Simulation summary

| Crystal | Symmetry | System | Method | Remark | Result |
|---|---|---|---|---|---|
| CsKSeF<sub>6</sub> | P312, No. 149 | neutral hydrogen in an interstitial position, 27-atom host supercell | MS-PBEl | - | M<sub>tot</sub> per cell 1 μ_B; largest atomic spin magnetic moment 0.389 μ_B |
| BaVS<sub>2</sub>O<sub>8</sub> | R-3, No. 148 | chromium replacing vanadium, 1 out of 4 | r2SCAN+rVV10 | - | M<sub>tot</sub> per cell 13 μ_B; largest atomic spin magnetic moment 3.390 μ_B |
| InCrGaF6 | C2 | neutral F vacancy (site 3 of 3), 27-atom cell | r2SCAN+rVV10 | - | M<sub>tot</sub> per cell 11 μ_B; largest atomic spin magnetic moment 3.318 μ_B |
| antiperovskite Ba<sub>3</sub>SnO | - | bromine replacing oxygen, 1 out of 8 | r2SCAN+rVV10 | doubtful | M<sub>tot</sub> per cell 0.000 μ_B; largest atomic spin magnetic moment 0.000 μ_B |
| K<sub>2</sub>Ti<sub>2</sub>O<sub>5</sub> (potassium dititanate) | C2/m, No. 12 | nitrogen replacing oxygen (next to 1 Ti), 1 out of 20 | PBEsol | - | M<sub>tot</sub> per cell 1 μ_B; largest atomic spin magnetic moment 0.586 μ_B |
| ilmenite-type zinc metagermanate | R-3, No. 148 | platinum replacing zinc, 1 out of 8 | r2SCAN+rVV10 | - | M<sub>tot</sub> per cell 2 μ_B; largest atomic spin magnetic moment 1.291 μ_B |
| Be<sub>3</sub>CdZn<sub>3</sub>S<sub>7</sub> | R3m, No. 160 | neutral zinc vacancy (site 2 of 3), 42-atom host supercell | r2SCAN | doubtful: the moment doesn't fit the electron count, so bands are partly filled on this k-mesh | M<sub>tot</sub> per cell 0.852 μ_B; largest atomic spin magnetic moment 0.314 μ_B |
| Ca<sub>3</sub>Al<sub>3</sub>Si<sub>2</sub>NbO<sub>14</sub> | P321, No. 150 | lead replacing aluminum, 1 out of 6 | r2SCAN | - | M<sub>tot</sub> per cell 1 μ_B; largest atomic spin magnetic moment 0.182 μ_B |
| Zn<sub>3</sub>V<sub>2</sub>O<sub>8</sub> (trizinc divanadate) | Cmce, No. 64 | hafnium replacing vanadium, 1 out of 4 | mBJ | doubtful | M<sub>tot</sub> per cell 1 μ_B |
| ScCuZrSe<sub>4</sub> | Imma, No. 74 | titanium replacing scandium, 1 out of 4 | HSEsol | doubtful | M<sub>tot</sub> per cell 0.500 μ_B; largest atomic spin magnetic moment 0.215 μ_B |
| MgSeO<sub>3</sub> (magnesium selenite) | Pnma, No. 62 | phosphorus replacing oxygen (site 2 of 2), 1 out of 24 | PBEsol | - | M<sub>tot</sub> per cell 1 μ_B; largest atomic spin magnetic moment 0.295 μ_B |
| GeS<sub>2</sub> (germanium(IV) sulfide) | Fdd2, No. 43 | bismuth replacing germanium (site 1 of 2), 1 out of 12 | r2SCAN | - | M<sub>tot</sub> per cell 1 μ_B; largest atomic spin magnetic moment 0.229 μ_B |
| Na<sub>5</sub>InS<sub>4</sub> | P2<sub>1</sub>/m, No. 11 | tin replacing indium, 1 out of 4 | r2SCAN | - | M<sub>tot</sub> per cell 1 μ_B; largest atomic spin magnetic moment 0.181 μ_B |
| ordered AlP<sub>0.125</sub>As<sub>0.375</sub>Sb<sub>0.5</sub> | Pm, No. 6 | neutral aluminum vacancy (site 5 of 8), 32-atom host supercell | r2SCAN+D4 | doubtful: the moment doesn't fit the electron count, so bands are partly filled on this k-mesh | M<sub>tot</sub> per cell 1.22 μ_B; largest atomic spin magnetic moment 0.205 μ_B |
| RbHgGaF<sub>6</sub> | P312, No. 149 | neutral native fluorine interstitial, 27-atom host supercell | r2SCAN+D3(BJ) | - | M<sub>tot</sub> per cell 1 μ_B; largest atomic spin magnetic moment 0.304 μ_B |
| ordered HfS<sub>1.5</sub>Se<sub>0.5</sub> | P3m1, No. 156 | neutral sulfur vacancy (site 3 of 3), 24-atom host supercell | rev-vdW-DF2 | doubtful: the moment doesn't fit the electron count, so bands are partly filled on this k-mesh | M<sub>tot</sub> per cell 1.087 μ_B; largest atomic spin magnetic moment 0.141 μ_B |
| InAlPSb | Pmm2 | neutral In vacancy (site 1 of 3), 24-atom cell | r2SCAN+rVV10 | doubtful | M<sub>tot</sub> per cell 0.111 μ_B; largest atomic spin magnetic moment 0.016 μ_B |
| rhombohedral ScCuO<sub>2</sub> | - | arsenic replacing oxygen, with 3.85% arsenic | LDA+U | - | M<sub>tot</sub> per cell 1 μ_B; largest atomic spin magnetic moment 0.294 μ_B |
| Al4PAs3 | Pm | neutral Al-on-P antisite, 32-atom cell | TASK | - | M<sub>tot</sub> per cell 1.986 μ_B; largest atomic spin magnetic moment 0.209 μ_B |
| Sc4RuZn | P4/mmm | neutral Ru-on-Sc antisite (4-fold site), 24-atom cell | r2SCAN | doubtful: the moment doesn't fit the electron count, so bands are partly filled on this k-mesh | M<sub>tot</sub> per cell 1.77 μ_B; largest atomic spin magnetic moment 0.747 μ_B |
| magnesium metagermanate ilmenite | - | niobium replacing germanium, 1 out of 8 | r2SCAN | - | M<sub>tot</sub> per cell 0.999 μ_B; largest atomic spin magnetic moment 0.719 μ_B |
| PbRuTeO<sub>6</sub> | P312, No. 149 | neutral native lead interstitial, 27-atom host supercell | PBEsol | - | M<sub>tot</sub> per cell 4 μ_B; largest atomic spin magnetic moment 1.011 μ_B |
| Rb<sub>4</sub>HCl<sub>3</sub> | Cmmm, No. 65 | sulfur replacing chlorine (site 1 of 2), 1 out of 12 | vdW-DF-cx | - | M<sub>tot</sub> per cell 1 μ_B; largest atomic spin magnetic moment 0.688 μ_B |
| SiC<sub>2</sub>N<sub>4</sub> | Pn-3m, No. 224 | molybdenum replacing silicon, 1 out of 8 | r2SCAN | - | M<sub>tot</sub> per cell 2 μ_B |